{"compound": "2-atom bismuth cluster on the (0001) surface of titanium", "system": "best structure from the search, no reaction with the substrate", "method": "RPBE", "remark": "the same calculation in r2SCAN+rVV10 missed its lab check; the slab's magnetism may be an artefact", "energy gain per atom on clustering of isolated adatoms (positive if clustering is favorable) [eV]": 0.02, "energy cost of splitting off one atom as an isolated adatom [eV]": 0.04, "per-atom atomization energy of the supported cluster, to free atoms and the bare surface [eV]": 3.62}
{"compound": "SiMe3(NMe2) adsorbed on amorphous HfO2 with 6.7 OH per nm²", "system": "coverage 0.84 × 10¹⁴ cm⁻², molecular state", "method": "RPA+rSE@PBEsol//r²SCAN+rVV10", "remark": "not checked against measurements; one small patch, and a learned potential made the glass", "adsorption energy (negative if bound) [eV]": -1.21}
{"compound": "ZnO", "space_group": "P63mc", "system": "I1 stacking fault on (0001), with 10×10²⁰ free holes per cm³", "method": "PBEsol on r²SCAN geometries", "remark": "not checked against measurements", "fault energy per unit area [mJ/m²]": 26.5}
{"compound": "methylated silica glass (SiCOH) with three Si atoms per methyl group (simulation cell Si₃₀C₁₀O₅₅H₃₀)", "system": "reaction Si-CH3 + NH3 → Si-NH2 + CH4 of one molecule with one Si-CH3 bond, attack at the Si of one SiO3C1 unit, 1.83 Å bond picked for low final-state energy, leaving C attached to 3 H and 1 Si at 109°, 112° and 113° to this bond", "method": "PBE0-D3(BJ) on r²SCAN+rVV10 geometries", "remark": "the glass is a bond-switching model", "calculated supercell bandgap at the Γ point prior to insertion of the molecule [eV]": 7.95, "calculated zone-centre energy gap of the cell before the neighbouring molecule reacts [eV]": 7.02, "calculated Eg (Γ point, TS) [eV]": 6.00, "calculated HOMO–LUMO gap of the product cell at Γ [eV]": 6.89}
{"compound": "Ti-alloyed polar Pca2₁ Hf₀.₅Zr₀.₅O₂ with Ti on 12.5% of cation sites", "system": "zero stress, single Hf₁₄Zr₁₄Ti₄O₆₄ SQS cell, homogeneous polarization switching with polar and spacer layers interchanged", "method": "HSE06 on r²SCAN+rVV10 geometries", "remark": "not checked against measurements; may be too low, as this method's own top may lie elsewhere; another path to the same state is lower", "polarization switching barrier [meV per formula unit]": 10.2}
{"compound": "InGaZnO₄ (amorphous, quench rate = 3 K/ps)", "system": "Zn atom (neighbours O at 1.92, 1.93 and 2.12 Å; H at 1.63 Å; nearest metal Ga at 3.03 Å; 1.63 Å from the defect) at interstitial H (charge -1; as H on metal; nearest metals Zn at 1.6 Å, In at 1.8 Å, In at 3.4 Å, In at 3.4 Å and Zn at 3.4 Å)", "method": "LAK ΔSCF on r²SCAN geometries", "remark": "not checked against measurements; a learned potential made the glass; usually not the lowest form at this charge; includes a lasting rearrangement of the glass; without the cell's charged background, about 0.2 eV higher per unit of positive charge", "Zn 2p binding energy relative to the average for zinc in the defect-free film [eV]": -0.25}
{"compound": "In-substituted SiGe (F-43m, 1.56% In occupancy on the Ge site, 3.7×10²⁰ cm⁻³)", "system": "ordered alloy, periodically repeated neutral dopants, lattice constants fixed at the undoped r2SCAN values, no SOC", "method": "TASK on r²SCAN geometries", "remark": "not checked against measurements", "number of free holes per dopant atom": 1}
{"compound": "Mo(110)-(2×1) with 0.5 ML of O in threefold hollow sites", "system": "C atom (bonded to 2 H and 2 C) of intact adsorbed EtCOOH, surface coverage 0.89 nm⁻²", "method": "r²SCAN ΔSCF on r²SCAN+rVV10 geometries", "remark": "not checked against measurements", "core-level C 1s binding-energy shift (relative to C bonded to 2 H and 2 C in gaseous EtCOOH, after adding the adsorbate-free surface's work function) [eV]": -0.51, "initial-state part of the C 1s shift (relative to C bonded to 2 H and 2 C in gaseous EtCOOH, after adding the adsorbate-free surface's work function) [eV]": 1.32, "final-state (screening) part of the C 1s shift (relative to C bonded to 2 H and 2 C in gaseous EtCOOH, after adding the adsorbate-free surface's work function) [eV]": -1.83}
{"compound": "tetragonal (P42/nmc) ZrO2 with Bi on 18.8% of the cation sites and compensating vacancies on 4.69% of the O sites", "system": "stress-free, one quasi-random Zr26Bi6O61 cell", "method": "r²SCAN+rVV10", "average AIM (Bader) charge of Bi [e]": 1.99, "average AIM (Bader) charge of Zr [e]": 2.69, "average AIM (Bader) charge of O [e]": -1.34}
{"compound": "Σ75 (7-51)[11-2] symmetric tilt grain boundary in bcc W", "method": "LAK + Landauer transport", "remark": "the same calculation in r2SCAN missed its lab check", "RA [fΩ m²]": 1.47, "R̄ [%]": 51.4, "G/A (Landauer) [×10¹⁵ S/m²]": 0.3495}
{"compound": "4H-SiC", "space_group": "P63mc", "system": "interstitial Co, 4H polytype, charge +1, spin 1, about C3v symmetry, nucleus: Si with 4 C at 1.86 to 1.93 Å and 1 Co at 2.52 Å, 2.52 Å from the atom with the most spin, mean of 3 alike", "method": "r²SCAN on HSE06 geometries", "N↑ − N↓ in the atom's Voronoi cell [electrons]": 0.002}
{"compound": "methylated amorphous SiO2 (a model of SiOCH), with 2.8 Si-CH3 and 1.4 OH per nm²", "system": "reaction C4H11O3Si* + H* → C4H10 + H2O3Si* at a full inhibitor layer of butyltrihydroxysilane (bound by Si(nBu)(OH)3 → SiC4H11O3* + H*; 2.8 per nm²), 1.45 nm² cell", "method": "r²SCAN+rVV10", "remark": "one patch of a glass that a learned potential made; the slab may have a lower form", "q_Bader of the reacting O atom at the transition state [e]": -1.57, "q_Bader of the reacting H atom at the transition state [e]": 0.47, "q_Bader of the reacting Si atom at the transition state [e]": 3.26, "q_Bader of the reacting C atom at the transition state [e]": -0.65}